Computed values

Crystal, Space group, System, Method, Result
MnFe5Co6, "C2/m, no. 12", "Cu_Co (next to 6 Fe and 2 Mn), 1 of 12 replaced", HSEsol, DOS near E_F (about ±0.4 eV) 0.198 states/eV per atom; near-E_F spin polarization 21.39 %; total spin magnetic moment of the cell 57.78 μB; largest on-site spin moment 3.676 μB
HfNi8, "I4/mmm, no. 139", -, HISS, theoretical E_g 0.00 eV